First-principles data

formula  symmetry  case  theory  remark  result
AlZr  P-6m2  (11-20) surface, 7.7 Å film  vdW-DF  -  density of states within about 0.2 eV of the Fermi energy 0.788 states/eV per atom
Heusler FeCo2In  Fm-3m  -  PBE  doubtful  density of states within about 0.2 eV of the Fermi energy 0.315 states/eV per atom; spin polarization near EF 30.00 %